Simulation summary

Q: What does PBEsol give for TiRu3 (space group Pm-3m)?
A: The enthalpy of formation is -0.2 eV/atom.